## In2Al2N3P [C2]
PET-OMAD-S (machine-learned potential) results
E_form: -0.53 eV atom⁻¹

## monoclinic Au3BiSe4 [C2/m]
HSE06 results
E_form: -0.08 eV atom⁻¹

## orthorhombic Hf4CN [Cmmm]
r²SCAN results
E_form: -1.05 eV atom⁻¹

## orthorhombic PdCu3 [Pmm2]
PET-MAD-S 1.6 (machine-learned potential) results
E_form: -0.07 eV atom⁻¹

## orthorhombic ScTaN2O [Fmm2]
HSE06 results
E_form: -1.85 eV atom⁻¹

## famatinite-type Cu3SbSe4
r2SCAN+SOC results
E_form: -0.23 eV atom⁻¹
measured: formation enthalpy -178.6 kJ/mol (298 K, EMF)

## cubic Ag3SeO4F [P-43m]
r²SCAN results
E_form: -0.66 eV atom⁻¹

## orthorhombic Pb4SnTe5 [Immm]
OFR2 results
remark: doubtful: it includes the strain energy of another functional's geometry
E_form: -0.42 eV atom⁻¹

## monoclinic GeO2 (germania) [C2/m]
HSE06 results
E_form: -1.65 eV atom⁻¹
measured: GeO2 (phase not stated): formation enthalpy -131.7 kcal/mol, or -1.904 eV/atom (298 K)

## trigonal HfMoSe3Te [P3m1]
rSCAN results
remark: doubtful: it includes the strain energy of another functional's geometry
E_form: -0.81 eV atom⁻¹

## tetragonal TiMo2Pt2Al3 [P4mm]
WC results
remark: doubtful: it includes the strain energy of another functional's geometry
E_form: -0.51 eV atom⁻¹

## monoclinic BaSrLaTaO6 [Cm]
mBEEF results
E_form: -3.37 eV atom⁻¹